Zr-doped Cu Σ5(310) grain boundary by our DFT code (PBE) => E<sub>seg</sub> -1.63 eV per solute, grain-boundary embrittlement energy E<sub>emb</sub> -1.46 eV per solute, segregation energy for the most loosely bound solute -1.63 eV, grain-boundary expansion e<sub>GB</sub> 1.13 Å
Σ5(210) grain boundary in copper with co-segregated boron and hafnium by VASP (PBEsol) => E<sub>seg</sub> -1.65 eV per solute, grain-boundary embrittlement energy E<sub>emb</sub> -0.675 eV per solute, grain-boundary expansion e<sub>GB</sub> 0.959 Å
Al-doped Ta Σ3(111) grain boundary by our DFT code (PBE) => E<sub>seg</sub> -1.35 eV per solute, grain-boundary embrittlement energy E<sub>emb</sub> -0.237 eV per solute, segregation energy for the most loosely bound solute -1.35 eV, grain-boundary expansion e<sub>GB</sub> 0.558 Å
B-doped Cu Σ5(310) grain boundary by our DFT code (PBE) => E<sub>seg</sub> -1.25 eV per solute, grain-boundary embrittlement energy E<sub>emb</sub> -0.775 eV per solute, segregation energy for the most loosely bound solute -1.25 eV, grain-boundary expansion e<sub>GB</sub> 0.480 Å
Σ5(100) twist boundary in nickel with segregated boron by DFT-PBE => E<sub>seg</sub> -1.73 eV per solute, grain-boundary embrittlement energy E<sub>emb</sub> -0.905 eV per solute, segregation energy for the most loosely bound solute -1.73 eV
Y-doped Rh Σ5(310) grain boundary by our DFT code (PBE) => E<sub>seg</sub> -2.20 eV per solute, grain-boundary embrittlement energy E<sub>emb</sub> -0.143 eV per solute, segregation energy for the most loosely bound solute -2.20 eV, grain-boundary expansion e<sub>GB</sub> 1.20 Å
Σ3(111) grain boundary in iron decorated with carbon and tungsten by VASP (PBEsol) => E<sub>seg</sub> -0.920 eV per solute, grain-boundary embrittlement energy E<sub>emb</sub> -0.537 eV per solute, grain-boundary expansion e<sub>GB</sub> 0.851 Å
Σ5(310) grain boundary in copper with co-segregated boron and titanium by our DFT code (PBE) => E<sub>seg</sub> -1.18 eV per solute, grain-boundary embrittlement energy E<sub>emb</sub> -0.680 eV per solute, grain-boundary expansion e<sub>GB</sub> 1.12 Å
Σ5(310) grain boundary in rhodium with co-segregated boron and zirconium by VASP (PBEsol) => E<sub>seg</sub> -1.31 eV per solute, grain-boundary expansion e<sub>GB</sub> 1.24 Å
Σ5(210) grain boundary in copper with co-segregated boron and niobium by our DFT code (PBE) => E<sub>seg</sub> -1.60 eV per solute, grain-boundary embrittlement energy E<sub>emb</sub> -0.718 eV per solute, grain-boundary expansion e<sub>GB</sub> 0.945 Å
Σ7(21-30) ruthenium bicrystal with B solute at the interface by DFT-PBE => E<sub>seg</sub> -2.01 eV per solute, grain-boundary embrittlement energy E<sub>emb</sub> -0.429 eV per solute, segregation energy for the most loosely bound solute -2.01 eV, grain-boundary expansion e<sub>GB</sub> 0.380 Å
Σ5(210) grain boundary in tantalum with co-segregated carbon and nitrogen by our DFT code (PBE) => E<sub>seg</sub> -0.857 eV per solute, grain-boundary embrittlement energy E<sub>emb</sub> -0.843 eV per solute